At the DFT-r2SCAN level, S at the O position in monoclinic HfO₂ [P2₁/c] (charge 0, at a 3-fold site of O, C1 symmetry, atom: the defect's S, with 3 Hf and 5 O as neighbours) shows a single-atom spring constant k_max along the stiffest direction with all other atoms clamped of 32.1 eV/Å², an on-site force constant along the intermediate principal axis (all other atoms fixed) of 12.8 eV/Å² and a lowest eigenvalue of the single-atom Hessian (all other atoms frozen) of 6.46 eV/Å². At the DFT-r2SCAN level, a C–Ti defect pair (Cᵢ–Ti_Si) in 4H-CSi [P6₃mc] (4H polytype, charge -2, Cs symmetry, atom: the defect's C, with 1 C, 2 Si and 1 Ti as neighbours) shows a single-atom spring constant k_max along the stiffest direction with all other atoms clamped of 54.8 eV/Å², an on-site force constant along the intermediate principal axis (all other atoms fixed) of 18.2 eV/Å² and a lowest eigenvalue of the single-atom Hessian (all other atoms frozen) of 16.4 eV/Å².